Simulation summary

According to HSE06 ΔSCF on r²SCAN+rVV10 geometries, a surface O atom (bonded to 3 Hf, and to Si of the adsorbate; 0.5 Å below the adsorbate-free surface's top heavy atom) beside intact adsorbed SiH2(NHtBu)2 on bare monoclinic HfO2(-111) (coverage 0.76 per nm²) (remark: its lab check passed, but had no case like this; at best metastable, as a reacted form is lower) has an O 1s BE (vs. E_vac of the adsorbate-free surface, one-point calibration to experiment) of 536.26 eV and an O 1s binding energy shift relative to the substrate peak of 0.78 eV.